Relaxed structures from a DFT study of Sb on Ga's site in GaAlAs2 (P-4m2)

They can include metastable forms and reference structures, such as a clean host or a free molecule. Learned potentials proposed many of the starting structures, and made any amorphous part.

A periodic cell (Al12As24Ga11Sb, charge -2), relaxed in r2SCAN with forces of up to 0.18 eV/Å left:
48
Lattice="-4.0142 -8.0284 -5.6691 4.0142 -8.0284 5.6691 -8.0284 4.0142 5.6691" pbc="T T T"
Al -1.998 -10.101 -2.779
Al -6.142 -5.94 -2.782
Al -2.006 -5.928 -2.794
As -1.991 -8.007 -1.492
As -2.043 -12.104 -1.397
As -6.042 -7.998 -1.434
As -2.015 -3.958 -1.371
As -6.127 -3.994 -1.28
Ga -3.977 -7.992 -0.067
Ga -0.051 -12.046 0.022
Ga -0.035 -8.041 0.001
Ga -4.053 -4.002 -0.005
Ga -0.02 -4.009 0.023
Sb -11.169 -3.976 0.15
Ga -8.367 -3.997 0.242
As -4.023 -9.973 1.324
As -0.068 -10.045 1.417
As -4.026 -6.021 1.41
As -0.034 -6.028 1.405
As -4.035 -1.994 1.411
As -8.022 -6.093 1.491
As -8.023 -1.905 1.496
As -0.045 -13.896 1.586
As -0.001 -2.125 1.551
Al -6.057 -10 2.714
Al 1.933 -9.996 2.844
Al -2.036 -6.032 2.824
Al -2.057 -1.99 2.847
Al -2.086 -10.094 2.852
Al -6.013 -6.057 2.859
Al 1.936 -6.106 2.869
Al -6.013 -1.972 2.86
As -5.224 -12.05 3.56
As -2.057 -8.051 4.205
As -6.045 -4.018 4.235
As -2.051 -4.017 4.241
As -6.068 -8.078 4.255
As 2.057 -8.068 4.258
As -6.041 0.044 4.26
Ga 0.029 -8.085 5.527
Ga -4.037 -8.038 5.64
Ga -4.045 -4.018 5.682
Ga -0.044 -4.039 5.687
Ga -4.024 0.007 5.67
As -0.019 -6.133 6.988
As -4.101 -6.043 7.054
As -4.097 -2.005 7.075
Al -2.046 -6.072 8.368

A periodic cell (Al24As48Ga23Sb, charge +1, atomic moments summing to 0.6 μB), relaxed in r2SCAN:
96
Lattice="8.0284 0 -11.3381 4.0142 12.0426 -5.6691 8.0284 4.0142 11.3381" pbc="T T T"
As 10.036 12.043 -12.751
As 14.046 12.041 -12.758
As 10.033 8.011 -12.742
Ga 12.048 8.031 -11.329
Ga 12.043 12.043 -11.33
As 8.03 6.044 -9.905
As 12.047 6.022 -9.915
As 8.047 10.029 -9.935
As 12.046 10.038 -9.914
As 16.045 14.04 -9.929
As 8.032 2.197 -9.791
Al 10.088 2.027 -8.452
Al 10.045 6.024 -8.503
Al 10.041 10.035 -8.504
Al 14.056 10.036 -8.508
Al 14.05 14.046 -8.501
As 6.228 12.045 -7.22
As 6.022 4.033 -7.076
As 10.051 4.036 -7.066
As 6.031 8.026 -7.089
As 10.036 8.031 -7.096
As 14.047 8.033 -7.096
As 10.081 12.045 -7.096
As 14.059 12.041 -7.093
Ga 8.034 4.012 -5.659
Ga 12.061 4.02 -5.656
Ga 8.041 8.024 -5.669
Ga 12.04 8.038 -5.681
Sb 4.022 12.042 -5.667
Ga 12.07 12.045 -5.658
Ga 16.053 12.035 -5.671
Ga 8.121 12.044 -5.639
As 4.035 2.011 -4.268
As 12.032 6.037 -4.257
As 8.031 2.006 -4.245
As 4.016 5.994 -4.236
As 8.034 6.023 -4.247
As 8.034 10.029 -4.246
As 12.046 10.035 -4.249
As 16.056 10.036 -4.248
As 16.051 14.041 -4.245
As 12.042 14.052 -4.244
As 4.017 9.835 -4.117
Al 14.042 6.076 -2.876
Al 6.027 2.013 -2.833
Al 6.031 6.018 -2.833
Al 10.036 6.029 -2.831
Al 6.072 10.011 -2.782
Al 10.045 10.036 -2.834
Al 14.048 10.046 -2.84
Al 18.059 10.039 -2.839
Al 14.042 14.05 -2.831
Al 18.016 14.034 -2.787
Al 10.043 14.051 -2.829
As 13.866 4.016 -1.543
As 2.014 4.021 -1.421
As 6.017 4.015 -1.421
As 10.01 4.016 -1.427
As 6.038 8.005 -1.394
As 10.034 8.033 -1.42
As 14.042 8.042 -1.421
As 10.036 12.041 -1.426
As 14.044 12.045 -1.422
Ga 4.02 4.022 0.002
Ga 8.014 4.014 0.004
Ga 11.971 4.016 0.035
Ga 8.044 8.019 0.021
Ga 12.033 8.036 -0.001
Ga 16.056 8.104 -0.032
Ga 8.031 12.035 -0.009
Ga 12.038 12.035 -0.006
Ga 16.05 12.041 -0.005
As 4.022 2.014 1.423
As 8.028 6.013 1.431
As 12.036 6.031 1.427
As 8.032 10.037 1.42
As 12.042 10.036 1.422
As 12.047 14.051 1.41
Al 6.022 6.024 2.838
Al 10.027 6.022 2.842
Al 10.034 10.03 2.83
Al 14.046 10.034 2.83
Al 10.028 14.001 2.79
Al 14.068 14.002 2.787
Al 14.003 6.036 2.88
As 6.024 4.016 4.247
As 10.034 4.014 4.247
As 10.03 8.03 4.247
As 10.033 12.035 4.247
Ga 12.044 11.962 5.638
Ga 8.027 4.018 5.659
Ga 12.032 4.01 5.667
Ga 8.021 8.038 5.661
Ga 12.039 8.029 5.66
As 8.032 6.026 7.082
Al 10.056 6.072 8.455

A periodic cell (Al12As24Ga11Sb), relaxed in r2SCAN with forces of up to 0.17 eV/Å left:
48
Lattice="-4.0142 -8.0284 -5.6691 4.0142 -8.0284 5.6691 -8.0284 4.0142 5.6691" pbc="T T T"
Al -2.017 -10.06 -2.819
Al -6.104 -6.004 -2.792
Al -2.023 -5.993 -2.823
As -2.013 -12.051 -1.414
As -6.035 -8.029 -1.421
As -2.034 -8.026 -1.438
As -5.959 -3.991 -1.423
As -1.992 -4.01 -1.411
Ga -4.013 -8.018 -0.003
Ga -0.02 -8.023 -0.004
Ga -7.953 -3.991 -0.039
Ga -3.976 -4.021 0.022
Sb -11.23 -4.03 0.589
As -4 -10.019 1.402
As 0.019 -9.993 1.435
As 0.007 -6.06 1.448
As -8.058 -6.014 1.385
As -4.023 -6.024 1.426
As -8.064 -1.992 1.396
As -4.045 -2.001 1.408
As -0.073 -13.789 1.535
As -0.088 -2.291 1.575
Al -6.036 -9.961 2.75
Al -1.997 -10.018 2.824
Al -6.047 -6.006 2.812
Al -2.015 -6.028 2.839
Al -6.052 -2.001 2.81
Al 2.021 -9.988 2.889
Al 2.019 -6.079 2.895
Al -2.113 -2.039 2.896
As -5.824 -12.029 4.006
As -6.026 -8.012 4.222
As -1.976 -8.03 4.244
As -6.051 -4.005 4.222
As -6.043 0.001 4.229
As 2.193 -8.039 4.349
As -2.04 -4.042 4.283
Ga -4.004 -8.025 5.644
Ga 0.099 -8.042 5.614
Ga -8.034 -7.918 5.633
Ga -4.051 -4.022 5.676
Ga -0.007 -4.014 5.679
Ga -8.035 -0.107 5.652
Ga -4.04 -0.002 5.656
As -4.057 -6.037 7.068
As -0.009 -6.048 7.06
As -4.051 -1.999 7.071
Al -2.03 -6.08 8.417

A periodic cell (Al12As24Ga11Sb), relaxed in r2SCAN with forces of up to 0.12 eV/Å left:
48
Lattice="-4.0142 -8.0284 -5.6691 4.0142 -8.0284 5.6691 -8.0284 4.0142 5.6691" pbc="T T T"
Al -6.042 -6.003 -2.815
As -2.005 -12.068 -1.433
As -6.008 -8.05 -1.432
As -2.002 -8.047 -1.43
As -6.062 -4.008 -1.418
As -2.004 -4.016 -1.425
Ga -8.127 -4.02 -0.071
Ga -4.016 -8.061 -0.001
Ga -4.036 -4.039 -0.028
Sb -0.943 -0.012 0.703
As -4.019 -10.074 1.399
As 0.002 -10.034 1.388
As -7.999 -6.029 1.372
As -3.998 -6.036 1.382
As 0.008 -6.046 1.382
As -8.012 -2.034 1.392
As -3.999 -2.041 1.378
As 0.057 -13.802 1.528
As 0.068 -2.268 1.523
Al -2.015 -10.07 2.801
Al -6.001 -6.039 2.787
Al -2.004 -6.034 2.802
Al -5.999 -2.034 2.791
Al -6.008 -10.14 2.858
Al -9.934 -6.042 2.852
Al -2.017 -2.065 2.854
Al -9.953 -2.015 2.859
As 1.842 -8.037 4.064
As -6.006 -8.051 4.181
As -2.079 -8.052 4.183
As -2.029 -4.065 4.249
As -6.016 -4.04 4.206
As -5.975 -0.022 4.185
As -6.188 -12.063 4.327
Ga -7.996 -7.962 5.577
Ga -0.116 -8.049 5.619
Ga -8.006 -4.027 5.641
Ga -7.981 -0.083 5.575
Ga -4.042 -8.05 5.652
Ga -4.038 -4.057 5.658
Ga -0.01 -4.04 5.656
Ga -4 -0.036 5.664
As -3.995 -6.055 7.07
As -0.008 -6.042 7.066
As -3.985 -2.045 7.062
Al -6.003 -6.09 8.437
Al -5.994 -1.965 8.424
Al -1.996 -5.965 8.529

A periodic cell (Al12As24Ga11Sb, charge +2), relaxed in HSE06:
48
Lattice="-4.0142 -8.0284 -5.6691 4.0142 -8.0284 5.6691 -8.0284 4.0142 5.6691" pbc="T T T"
Al -6.081 -6.036 -2.793
As -2.025 -12.039 -1.425
As -6.02 -8.031 -1.41
As -2.006 -8.029 -1.402
As -6.008 -4.012 -1.432
As -2.023 -4.022 -1.429
Ga -4.015 -8.023 0.015
Ga -4.017 -4.033 0.011
Ga -7.963 -4.016 0.053
As -4.007 -10.036 1.418
As -0.008 -10.029 1.424
As -8.014 -6.031 1.42
As -4.011 -6.026 1.424
As -0.008 -6.029 1.419
As -8.015 -1.997 1.417
As -4.02 -2.019 1.413
As -0.001 -13.945 1.486
As 0 -2.116 1.493
Al -6.027 -9.972 2.789
Al -2.011 -10.034 2.836
Al -6.008 -6.012 2.834
Al -2.011 -6.015 2.831
Al -6.016 -2.018 2.837
Al -9.969 -6.002 2.871
Al -9.971 -2.03 2.867
Al -2.07 -1.999 2.874
As -5.905 -12.041 4.165
As -6.012 -8.019 4.239
As -2.018 -8.025 4.228
As 1.889 -8.028 4.163
As -6.023 -4.015 4.239
As -2.003 -4.018 4.24
As -6.01 -0.009 4.239
Ga -8.025 -7.963 5.615
Ga -4.019 -4.011 5.647
Ga -8.025 -0.063 5.615
Ga -4.011 -8.029 5.661
Ga -0.074 -8.034 5.714
Ga -8.012 -4.016 5.667
Ga -0.015 -3.999 5.669
Ga -4.015 0 5.67
As -4.013 -6.016 7.064
As -0.001 -6.011 7.08
As -4.013 -2.013 7.071
Al -6.009 -6.081 8.455
Al -2.021 -6.08 8.462
Al -6.012 -1.946 8.453
Sb -4.014 -4.019 11.331

A periodic cell (Al12As24Ga11Sb, charge +1, net moment 1 μB), relaxed in HSE06 with forces of up to 0.10 eV/Å left:
48
Lattice="-4.0142 -8.0284 -5.6691 4.0142 -8.0284 5.6691 -8.0284 4.0142 5.6691" pbc="T T T"
Al -6.081 -6.01 -2.79
As -2.016 -12.054 -1.406
As -6.014 -8.027 -1.422
As -1.996 -8.021 -1.431
As -6.008 -4 -1.411
As -2.005 -4.002 -1.401
Ga -3.996 -8.015 -0.011
Sb -11.988 -4.02 0.022
Ga -7.979 -4.01 0.034
Ga -4.009 -4.024 0.013
As -3.995 -10.019 1.396
As -0.003 -10.018 1.417
As -8.034 -6.032 1.415
As -4.015 -6.025 1.42
As -0.007 -6.045 1.423
As -8.036 -1.988 1.412
As -4.029 -2.018 1.421
As -0.019 -13.855 1.544
As -0.022 -2.21 1.554
Al -6.01 -9.976 2.769
Al -2.007 -10.037 2.831
Al -6.022 -6.015 2.825
Al -2.013 -6.018 2.833
Al -6.033 -2.011 2.832
Al -9.996 -6.03 2.875
Al -9.993 -1.988 2.871
Al -2.073 -2.022 2.884
As -5.825 -12.04 4.074
As 1.89 -8.031 4.146
As -6.03 -8.022 4.232
As -2.017 -8.031 4.229
As -6.021 -4.015 4.233
As -6.022 -0.006 4.239
As -2.028 -4.031 4.262
Ga -8.031 -7.967 5.642
Ga -4.022 -8.029 5.642
Ga -8.023 -0.068 5.65
Ga -0.042 -8.044 5.684
Ga -8.012 -4.013 5.663
Ga -4.031 -4.025 5.67
Ga -0.018 -4.003 5.669
Ga -4.016 0.002 5.655
As -4.022 -6.037 7.071
As 0.006 -6.027 7.063
As -4.016 -2.006 7.067
Al -2.005 -6.077 8.445
Al -6.017 -6.069 8.467
Al -6.014 -1.963 8.466

A periodic cell (Al12As24Ga11Sb), relaxed in HSE06:
48
Lattice="-4.0142 -8.0284 -5.6691 4.0142 -8.0284 5.6691 -8.0284 4.0142 5.6691" pbc="T T T"
Al -2.029 -10.071 -2.815
Al -6.093 -5.979 -2.783
Al -2.023 -5.972 -2.822
As -1.997 -8.015 -1.478
As -2.009 -12.051 -1.396
As -6.032 -8.019 -1.434
As -6.01 -3.986 -1.388
As -1.998 -4.011 -1.381
Ga -3.985 -7.992 -0.051
Ga -0.004 -4.095 0.017
Ga -8.02 -3.994 -0.018
Ga -4.006 -4.018 0.024
Sb -11.821 -4.031 0.117
As -3.973 -9.981 1.358
As 0.019 -10.004 1.431
As 0.012 -6.068 1.441
As -8.075 -6.012 1.397
As -4.018 -6.025 1.421
As -8.077 -1.992 1.403
As -4.044 -2.012 1.427
As -0.073 -13.795 1.553
As -0.097 -2.291 1.604
Al -5.986 -9.964 2.724
Al -2.003 -10.038 2.824
Al -6.049 -6.014 2.808
Al -2.009 -6.016 2.84
Al -6.064 -2.004 2.821
Al -2.102 -2.05 2.912
As -5.761 -12.026 3.926
As -6.037 -8.022 4.217
As -1.99 -8.036 4.231
As 2.043 -8.043 4.232
As -6.036 -4.014 4.224
As -6.047 0.002 4.234
As -2.054 -4.045 4.301
Ga -4.016 -8.037 5.626
Ga -4.032 0.005 5.649
Ga 0.032 -8.054 5.662
Ga -8.032 -7.952 5.661
Ga -8.027 -4.018 5.661
Ga -4.054 -4.039 5.695
Ga -0.018 -4.009 5.684
As 0.015 -6.055 7.049
As -4.036 -6.06 7.074
As -4.024 -2 7.066
Al -1.995 -6.078 8.415
Al -6 -6.057 8.508
Al -5.995 -1.992 8.51

A periodic cell (Al12As24Ga11Sb, charge -1, net moment 1 μB), relaxed in HSE06:
48
Lattice="-4.0142 -8.0284 -5.6691 4.0142 -8.0284 5.6691 -8.0284 4.0142 5.6691" pbc="T T T"
Al -2.042 -10.046 -2.846
Al -6.117 -5.985 -2.81
Al -2.037 -5.987 -2.839
As -2.032 -12.066 -1.451
As -2.02 -8.017 -1.47
As -6.036 -8.021 -1.44
As -5.995 -3.989 -1.412
As -2.005 -3.986 -1.431
Ga -0.052 -11.982 -0.048
Ga -3.998 -8.006 -0.034
Ga -0.029 -8.029 -0.003
Ga -0.033 -4.088 -0.028
Ga -7.997 -3.99 -0.019
Ga -3.99 -4.007 -0.002
Sb -11.337 -4.037 0.507
As -4.003 -10.005 1.371
As 0.004 -10.022 1.393
As -8.067 -6.018 1.389
As -4.032 -6.014 1.412
As -0.004 -6.047 1.413
As -8.075 -1.978 1.395
As -4.056 -1.988 1.39
As -0.077 -13.764 1.569
As -0.105 -2.345 1.62
Al -6.029 -9.979 2.731
Al -2.004 -10.032 2.807
Al -6.053 -6.013 2.81
Al -2.018 -6.026 2.825
Al -6.06 -2.002 2.805
Al 1.969 -9.963 2.88
Al 1.977 -6.107 2.883
Al -2.124 -2.045 2.886
As -5.763 -12.024 3.96
As -6.056 -8.026 4.215
As -2.002 -8.037 4.23
As -6.049 -4.009 4.227
As -6.049 0.008 4.221
As 2.181 -8.04 4.326
As -2.072 -4.044 4.284
Ga 0.096 -8.05 5.555
Ga -4.029 -8.02 5.627
Ga -4.038 -0.005 5.65
Ga -4.062 -4.045 5.703
Ga -0.017 -4.017 5.659
As -0.011 -6.073 7.017
As -4.082 -6.058 7.097
As -4.074 -2.003 7.075
Al -2.013 -6.06 8.406

A periodic cell (Al12As24Ga11Sb, charge -4), relaxed in HSE06:
48
Lattice="-4.0142 -8.0284 -5.6691 4.0142 -8.0284 5.6691 -8.0284 4.0142 5.6691" pbc="T T T"
Sb -4.013 -8.717 -4.551
Al -2.198 -9.875 -2.989
Al -2.039 -5.985 -2.872
Al -5.956 -5.973 -2.842
As -2.012 -3.961 -1.507
As -1.943 -11.896 -1.431
As -6.04 -7.977 -1.39
As -1.954 -7.987 -1.446
As -6.004 -3.952 -1.424
Ga -8.092 -3.966 -0.103
Ga 0.002 -12.069 0.01
Ga -3.972 -11.991 -0.027
Ga -3.964 -7.959 -0.046
Ga -3.968 -3.958 -0.012
Ga -8.016 -7.969 0.063
As -0.006 -6.239 1.305
As 0.011 -14.024 1.391
As 0.049 -10.112 1.428
As -3.988 -9.949 1.391
As -3.984 -5.965 1.413
As -8.085 -5.925 1.423
As -8.019 -1.979 1.396
As -3.946 -1.942 1.375
As -0.01 -3.382 1.929
Al -1.84 -1.862 2.699
Al -5.982 -10.042 2.822
Al -1.985 -9.971 2.819
Al -6.029 -5.979 2.794
Al -1.93 -5.884 2.804
Al -5.963 -1.981 2.775
Al 2.01 -9.864 2.895
Al 1.889 -5.929 2.861
As -6.013 -7.991 4.208
As -1.995 -7.937 4.216
As -5.987 -3.992 4.229
As -5.95 0.042 4.159
As -6.128 -11.969 4.254
As 2.131 -7.877 4.268
As -2.049 -3.896 4.285
Ga -8.018 -0.271 5.448
Ga 0.099 -7.961 5.563
Ga -8.024 -4.188 5.637
Ga -4.005 -7.98 5.651
Ga -4.003 -3.973 5.747
As -4.014 -6.001 7.133
As 0.044 -5.982 7.064
As -4.063 -1.945 7.152
Al -1.948 -5.884 8.499

A periodic cell (Al12As24Ga11Sb, charge -3, net moment 1 μB), relaxed in HSE06:
48
Lattice="-4.0142 -8.0284 -5.6691 4.0142 -8.0284 5.6691 -8.0284 4.0142 5.6691" pbc="T T T"
Sb -4.052 -8.562 -4.595
Al -5.992 -5.95 -2.832
As -1.999 -8.012 -1.478
As -1.995 -3.964 -1.462
As -1.934 -11.947 -1.43
As -6.025 -7.975 -1.413
As -6.015 -3.942 -1.419
Ga -8.094 -3.966 -0.103
Ga -3.986 -12.003 -0.044
Ga -8.012 -8 0.033
Ga -3.98 -7.976 -0.031
Ga -3.982 -3.97 -0.011
As 0.013 -6.173 1.342
As 0.046 -10.082 1.414
As -3.987 -9.975 1.386
As -3.988 -5.975 1.412
As -8.049 -5.95 1.383
As -8.025 -1.987 1.397
As -3.981 -1.95 1.369
As 0.011 -13.924 1.456
As -0.011 -3.273 1.997
Al -10.143 -5.928 2.668
Al -1.9 -1.861 2.69
Al -5.982 -10.057 2.811
Al -1.982 -9.979 2.809
Al -6.024 -5.985 2.798
Al -1.949 -5.902 2.82
Al -10.042 -1.957 2.822
Al -5.983 -1.988 2.785
Al 2.014 -9.911 2.884
Al 1.954 -5.982 2.874
As -6.124 -11.984 4.247
As -5.996 -8.005 4.197
As -1.993 -7.953 4.21
As -6.005 -3.995 4.229
As -5.946 0.046 4.154
As 2.146 -7.947 4.299
As -2.071 -3.905 4.278
Ga -7.981 -0.172 5.498
Ga 0.081 -7.979 5.568
Ga -8.042 -4.136 5.635
Ga -8.001 -8.029 5.651
Ga -3.999 -7.991 5.65
Ga -4.017 -4.001 5.738
As 0.039 -5.993 7.049
As -4.015 -6.02 7.128
As -4.046 -1.965 7.129
Al -1.947 -5.892 8.482

A periodic cell (Al12As24Ga11Sb, charge -2, net moment 2 μB), relaxed in HSE06:
48
Lattice="-4.0142 -8.0284 -5.6691 4.0142 -8.0284 5.6691 -8.0284 4.0142 5.6691" pbc="T T T"
Sb -3.967 -7.51 -4.916
Al -6.022 -6.083 -2.887
Al -2.058 -6.051 -2.891
Al -2.047 -10.088 -2.846
As -2.032 -12.108 -1.474
As -6.013 -8.08 -1.455
As -2.013 -8.048 -1.472
As -6.094 -4.073 -1.39
As -1.937 -4.049 -1.419
Ga -4.001 -4.036 -0.065
Ga -3.998 -8.065 -0.026
Ga -8.099 -4.022 -0.024
As 0.007 -9.938 1.32
As -3.998 -10.075 1.393
As -8.062 -6.046 1.408
As -4.004 -6.039 1.384
As 0.02 -5.987 1.402
As 0 -2.103 1.412
As -8.066 -2.022 1.398
As -4.011 -2.038 1.379
As -0.034 -12.965 1.981
Al -6.004 -10.148 2.815
Al -1.964 -10.13 2.797
Al 1.965 -10.072 2.825
Al -1.996 -6.07 2.811
Al 2.001 -6.146 2.848
Al -6.023 -6.042 2.781
Al -1.99 -2.069 2.8
Al -6.024 -2.025 2.784
As -6.086 -12.1 4.245
As -5.993 -8.071 4.156
As -2.009 -8.101 4.201
As -2.03 -4.064 4.235
As -6.029 -4.031 4.201
As -5.999 -0.027 4.204
As 2.108 -8.12 4.255
Ga -8.024 -7.909 5.512
Ga -4.013 -8.053 5.638
Ga 0.064 -8.088 5.557
Ga -8.045 -3.922 5.641
Ga -4.032 -4.069 5.667
Ga 0.001 -4.069 5.661
Ga -7.996 -0.002 5.657
Ga -4.005 -0.038 5.66
As 0.007 -6.112 7.027
As -4.029 -6.073 7.09
As -4.023 -2.056 7.081
Al -1.977 -6.024 8.479

A periodic cell (Al12As24Ga11Sb, charge -2), relaxed in HSE06 with forces of up to 0.11 eV/Å left:
48
Lattice="-4.0142 -8.0284 -5.6691 4.0142 -8.0284 5.6691 -8.0284 4.0142 5.6691" pbc="T T T"
Sb -4.465 -7.7 -4.94
Al -5.983 -6.257 -3.014
As -1.998 -7.986 -1.478
As -6.09 -4.156 -1.46
As -1.982 -12.073 -1.425
As -6.05 -8.1 -1.395
As -1.928 -3.982 -1.348
Ga -8.102 -4.027 -0.096
Ga -4.05 -4.029 -0.072
Ga -3.996 -8.046 -0.035
As -3.964 -10.055 1.362
As 0.032 -9.94 1.355
As -8.05 -6.021 1.404
As -4.001 -6.025 1.376
As 0.036 -5.978 1.418
As -8.028 -2.032 1.371
As -4.017 -2.032 1.374
As 0.003 -2.155 1.542
As 0.03 -13.055 1.968
Al -5.953 -10.17 2.795
Al -1.96 -10.174 2.796
Al -2.002 -6.062 2.807
Al -6.014 -6.033 2.775
Al -2.036 -2.063 2.844
Al -6.015 -2.009 2.788
Al -9.975 -1.913 2.83
Al -10.006 -6.042 2.867
As -5.966 -8.073 4.123
As -6.119 -12.086 4.226
As -2.032 -8.115 4.158
As 1.985 -8.079 4.212
As -2.036 -4.077 4.247
As -6.019 -4.022 4.198
As -5.979 0.003 4.2
Ga -4.009 -8.055 5.622
Ga -0.028 -8.071 5.581
Ga -7.94 -7.933 5.55
Ga -8.019 -3.923 5.65
Ga -4.035 -4.068 5.675
Ga 0.003 -4.053 5.654
Ga -7.952 0.024 5.668
Ga -4.02 -0.037 5.707
As -0.013 -6.094 7.008
As -3.999 -6.076 7.078
As -3.999 -2.062 7.093
Al -6.009 -6.068 8.478
Al -1.949 -5.974 8.473
Al -5.991 -2.049 8.508

A periodic cell (Al12As24Ga11Sb, charge +2), relaxed in DD-RSH-CAM with forces of up to 0.14 eV/Å left:
48
Lattice="-4.0142 -8.0284 -5.6691 4.0142 -8.0284 5.6691 -8.0284 4.0142 5.6691" pbc="T T T"
Al -6.081 -6.038 -2.796
As -2.024 -12.037 -1.431
As -6.017 -8.031 -1.414
As -2.009 -8.029 -1.407
As -6.011 -4.013 -1.44
As -2.022 -4.023 -1.435
Ga -4.015 -8.027 0.018
Ga -4.019 -4.032 0.007
Ga -7.965 -4.019 0.053
As -4.008 -10.04 1.429
As -0.007 -10.029 1.428
As -8.014 -6.034 1.427
As -4.011 -6.024 1.427
As -0.007 -6.03 1.428
As -8.015 -1.995 1.418
As -4.02 -2.022 1.42
As -0.002 -13.955 1.489
As 0 -2.106 1.49
Al -6.031 -9.974 2.793
Al -2.009 -10.034 2.836
Al -6.007 -6.012 2.834
Al -2.012 -6.016 2.831
Al -6.019 -2.017 2.837
Al -9.972 -6.001 2.869
Al -9.971 -2.031 2.865
Al -2.067 -1.996 2.871
As -5.909 -12.04 4.165
As -6.014 -8.019 4.234
As -2.013 -8.025 4.224
As 1.893 -8.028 4.162
As -6.022 -4.015 4.234
As -2.003 -4.016 4.231
As -6.013 -0.009 4.234
Ga -8.025 -7.969 5.618
Ga -4.017 -4.012 5.647
Ga -8.026 -0.062 5.618
Ga -4.01 -8.026 5.659
Ga -0.07 -8.035 5.716
Ga -8.012 -4.014 5.666
Ga -0.015 -3.997 5.667
Ga -4.015 0.001 5.668
As -4.013 -6.016 7.072
As -0.003 -6.007 7.084
As -4.013 -2.013 7.073
Al -6.009 -6.08 8.457
Al -2.021 -6.078 8.465
Al -6.009 -1.947 8.456
Sb -4.015 -4.016 11.326

A periodic cell (Al12As24Ga11Sb, charge +1, net moment 1 μB), relaxed in DD-RSH-CAM:
48
Lattice="-4.0142 -8.0284 -5.6691 4.0142 -8.0284 5.6691 -8.0284 4.0142 5.6691" pbc="T T T"
Al -6.079 -6.011 -2.792
As -2.014 -12.051 -1.416
As -6.017 -8.027 -1.428
As -1.999 -8.023 -1.439
As -6.011 -4.001 -1.419
As -2.005 -4.006 -1.41
Ga -3.999 -8.016 -0.012
Sb -11.996 -4.015 0.023
Ga -7.983 -4.008 0.031
Ga -4.01 -4.022 0.013
As -3.996 -10.019 1.402
As -0.002 -10.02 1.422
As -8.033 -6.028 1.421
As -4.014 -6.024 1.423
As -0.004 -6.043 1.428
As -8.036 -1.992 1.418
As -4.025 -2.016 1.426
As -0.02 -13.868 1.539
As -0.023 -2.195 1.547
Al -6.011 -9.979 2.772
Al -2.007 -10.036 2.83
Al -6.02 -6.015 2.826
Al -2.013 -6.019 2.832
Al -6.031 -2.012 2.832
Al -10 -6.029 2.869
Al -9.998 -1.992 2.867
Al -2.069 -2.021 2.883
As -5.844 -12.04 4.079
As -6.028 -8.023 4.226
As -2.015 -8.03 4.225
As 1.909 -8.032 4.155
As -6.025 -4.015 4.229
As -6.021 -0.006 4.233
As -2.026 -4.031 4.256
Ga -8.031 -7.97 5.64
Ga -4.02 -8.029 5.647
Ga -8.023 -0.064 5.647
Ga -0.038 -8.042 5.685
Ga -8.017 -4.014 5.665
Ga -4.031 -4.025 5.669
Ga -0.016 -4.004 5.669
Ga -4.015 0.002 5.659
As -4.021 -6.035 7.08
As 0.008 -6.026 7.069
As -4.016 -2.007 7.074
Al -2.003 -6.076 8.449
Al -6.016 -6.067 8.471
Al -6.013 -1.966 8.47

A periodic cell (Al12As24Ga11Sb), relaxed in DD-RSH-CAM:
48
Lattice="-4.0142 -8.0284 -5.6691 4.0142 -8.0284 5.6691 -8.0284 4.0142 5.6691" pbc="T T T"
Al -2.032 -10.068 -2.818
Al -6.098 -5.982 -2.784
Al -2.024 -5.974 -2.826
As -1.996 -8.014 -1.485
As -2.01 -12.049 -1.402
As -6.029 -8.019 -1.437
As -6.016 -3.988 -1.394
As -2 -4.013 -1.387
Ga -3.982 -7.994 -0.05
Ga -0.004 -4.094 0.015
Ga -8.026 -3.996 -0.016
Ga -4.009 -4.017 0.023
Sb -11.805 -4.031 0.121
As -3.973 -9.982 1.368
As 0.021 -10.005 1.434
As -8.077 -6.015 1.404
As -4.019 -6.024 1.425
As -8.078 -1.989 1.404
As -4.047 -2.014 1.434
As 0.015 -6.067 1.45
As -0.078 -13.807 1.555
As -0.102 -2.282 1.602
Al -5.992 -9.962 2.723
Al -1.999 -10.039 2.825
Al -6.049 -6.012 2.808
Al -2.01 -6.015 2.84
Al -6.067 -2.005 2.821
Al -2.105 -2.047 2.912
As -5.766 -12.025 3.921
As -6.039 -8.021 4.21
As -1.981 -8.035 4.226
As 2.062 -8.042 4.238
As -6.033 -4.014 4.22
As -6.049 0.002 4.228
As -2.056 -4.042 4.296
Ga -4.014 -8.034 5.621
Ga -4.033 0.007 5.647
Ga 0.041 -8.057 5.662
Ga -8.032 -7.958 5.66
Ga -8.026 -4.016 5.661
Ga -4.053 -4.041 5.698
Ga -0.02 -4.006 5.684
As -4.038 -6.064 7.081
As 0.012 -6.054 7.051
As -4.027 -1.998 7.067
Al -1.998 -6.078 8.415
Al -5.999 -6.055 8.513
Al -5.991 -1.994 8.515

A periodic cell (Al12As24Ga11Sb, charge -1, net moment 1 μB), relaxed in DD-RSH-CAM with forces of up to 0.11 eV/Å left:
48
Lattice="-4.0142 -8.0284 -5.6691 4.0142 -8.0284 5.6691 -8.0284 4.0142 5.6691" pbc="T T T"
Al -2.044 -10.043 -2.849
Al -6.123 -5.988 -2.81
Al -2.037 -5.989 -2.842
As -2.032 -12.065 -1.458
As -2.02 -8.017 -1.476
As -6.033 -8.019 -1.442
As -6.002 -3.991 -1.416
As -2.005 -3.986 -1.439
Ga -0.051 -11.99 -0.05
Ga -3.996 -8.008 -0.031
Ga -0.028 -8.027 -0.002
Ga -0.032 -4.085 -0.031
Ga -8.006 -3.992 -0.016
Ga -3.992 -4.006 -0.005
Sb -11.336 -4.038 0.502
As -4.004 -10.007 1.381
As 0.007 -10.025 1.396
As -8.066 -6.021 1.397
As -4.031 -6.012 1.415
As -0.001 -6.044 1.422
As -8.075 -1.974 1.397
As -4.059 -1.989 1.395
As -0.082 -13.779 1.571
As -0.109 -2.335 1.619
Al -6.036 -9.978 2.73
Al -2.001 -10.033 2.808
Al -6.051 -6.012 2.811
Al -2.018 -6.025 2.825
Al -6.062 -2.002 2.806
Al 1.968 -9.959 2.886
Al 1.98 -6.11 2.888
Al -2.127 -2.04 2.886
As -5.772 -12.024 3.956
As -6.056 -8.026 4.209
As -1.993 -8.037 4.227
As -6.046 -4.009 4.224
As -6.049 0.009 4.214
As 2.205 -8.039 4.334
As -2.074 -4.041 4.277
Ga 0.109 -8.053 5.554
Ga -4.027 -8.017 5.623
Ga -4.038 -0.003 5.649
Ga -4.062 -4.047 5.706
Ga -0.018 -4.015 5.657
As -0.014 -6.072 7.017
As -4.087 -6.061 7.105
As -4.078 -2.002 7.077
Al -2.016 -6.059 8.405
